First-principles data

At the r2SCAN+rVV10 level, TiSn3S7Te [No. 156] (+1.2% uniaxial strain along [11-20]) shows a mean transverse strain of -0.345 %.
According to hybrid DFT (HSE06), BaZrN2 [P4/nmm] (+1.5% uniaxial strain along [001]) has a mean transverse strain of -0.389 %.
At the DFT-PBEsol level, CrIr3 [P63/mmc] (+0.75% uniaxial strain along [0001]) shows a mean transverse strain of -0.166 %.
At the DFT (r2SCAN) level, CoCuAl2 [No. 139] (+2% uniaxial strain along [110]) shows a mean transverse strain of -0.755 %.
At the DFT-PBEsol level, Rh4Co5Ni [No. 187] (+1% uniaxial strain along [11-20]) shows a mean transverse strain of -0.282 %.
According to DFT (r2SCAN), Ti3W3Al2C4 [No. 156] (-1.6% uniaxial strain along [0001]) has a mean transverse strain of 0.422 %.
According to DFT-PBEsol, L10 MnGa [P4/mmm] (+1% uniaxial strain along [110]) (remark: not the ground state) has a mean transverse strain of -0.695 %.
At the DFT (r2SCAN) level, BaPtCdGa2 [No. 119] (-0.75% uniaxial strain along [110]) shows a mean transverse strain of 0.325 %.
According to DFT (r2SCAN), gamma TiAl (+2.25% uniaxial strain along [110]) has a mean transverse strain of -0.657 %.
At the DFT (r2SCAN) level, Sc3Hf2N4 [R-3m] (+0.5% uniaxial strain along [0001]) shows a mean transverse strain of -0.072 %.
According to hybrid DFT (HSE06), ordered Mg0.25Hg0.75S [No. 160] (+1% uniaxial strain along [1-100]) has a mean transverse strain of -0.354 %.
According to DFT (r2SCAN), SnC [No. 186] (-0.8% uniaxial strain along [11-20]) has a mean transverse strain of 0.163 %.